r2SCAN+rVV10 predicts that As2TeSe6 in C2/m has a mean phonon frequency (As) of 135 cm-1, a mean phonon frequency (Te) of 114 cm-1 and a mean phonon frequency (Se) of 121 cm-1.
r2SCAN+rVV10 predicts that Zr(NH$_{3}$)F$_{4}$ in P-1, no. 2 has a mean phonon frequency (Zr) of 244 cm-1, a mean phonon frequency (N) of 599 cm-1, a mean phonon frequency (H) of 1737 cm-1 and a mean phonon frequency (F) of 313 cm-1.
r²SCAN predicts that SrNi$_{2}$Si in Pmmn, no. 59 has a mean phonon frequency (Sr) of 103 cm-1, a mean phonon frequency (Ni) of 192 cm-1 and a mean phonon frequency (Si) of 294 cm-1.
r²SCAN predicts that PdIrF$_{6}$ in R-3, no. 148 has a mean phonon frequency (Pd) of 156 cm-1, a mean phonon frequency (Ir) of 192 cm-1 and a mean phonon frequency (F) of 319 cm-1.
r²SCAN predicts that Ag2MnGeS4 in I-4 has a mean phonon frequency (Ag) of 66 cm-1, a mean phonon frequency (Mn) of 159 cm-1, a mean phonon frequency (Ge) of 204 cm-1 and a mean phonon frequency (S) of 251 cm-1.
r2SCAN+U predicts that Sr$_{6}$FeIr$_{2}$O$_{12}$ in C2/m, no. 12 has a mean phonon frequency (Sr) of 134 cm-1, a mean phonon frequency (Fe) of 249 cm-1, a mean phonon frequency (Ir) of 203 cm-1 and a mean phonon frequency (O) of 373 cm-1.
r2SCAN+rVV10 predicts that TaOBr$_{2}$Cl in C2/m, no. 12 has a mean phonon frequency (Ta) of 151 cm-1, a mean phonon frequency (O) of 426 cm-1, a mean phonon frequency (Br) of 122 cm-1 and a mean phonon frequency (Cl) of 189 cm-1.
r²SCAN gives EuHBr in P4/nmm, no. 129 a mean phonon frequency (Eu) of 86 cm-1, a mean phonon frequency (H) of 860 cm-1 and a mean phonon frequency (Br) of 102 cm-1.